With r²SCAN, we obtain for Sb substituting for Si at the coincidence interface of C54 TiSi2(001) with Ti-terminated TiN(111) (one solute atom per 1.38 nm², matched at 7:19 surface cells, rotated by 4.2°, TiN strained by -3.1% and -3.6%, with a the shortest axis and c the longest) (remark: not checked against measurements; an idealized interface, with no sites tried inside the TiN; may not be fully relaxed; the host has moments that may be an artifact; the interface was relaxed in a higher electronic state; the conductor would break within itself first) a free-surface segregation energy from a substitutional site in bulk TiSi2 (negative if bound) (solute on the TiSi2 fracture surface) of -1.64 eV.

Calculations on the Ti→Co substitution at the coincident-site-lattice interface of C54 TiSi2(001) and TaN(0001) (WC type, Ta-terminated) (solute density one per 1.38 nm², 7:19 coincidence cell, 4.2° rotation, TaN strained by -1.2% and -1.8%, cell setting with a shortest and c longest) with r²SCAN (remark: not checked against measurements; an idealized interface, with no sites tried inside the TaN; may depend strongly on the coverage; the host has moments that may be an artifact; the fracture surfaces are metastable; the conductor would break within itself first) yield a free-surface segregation energy from a substitutional site in bulk TiSi2 (negative if bound) (solute on the TiSi2 fracture surface) of -2.08 eV.

With r2SCAN+rVV10, we obtain for Ni-for-Si substitutional defect at the coincidence heterointerface between C54 TiSi2(001) and two stacked graphene sheets (one solute atom every 0.59 nm², surface cells coinciding 1:4, rotation angle 0.1°, graphene strained -2.8%/-3.4%, a-shortest, c-longest axis setting) (remark: not checked against measurements; an idealized interface, with no sites tried inside the graphene; the fracture surfaces are metastable) a free-surface segregation energy from a substitutional site in bulk TiSi2 (negative if bound) (solute on the TiSi2 fracture surface) of -2.16 eV.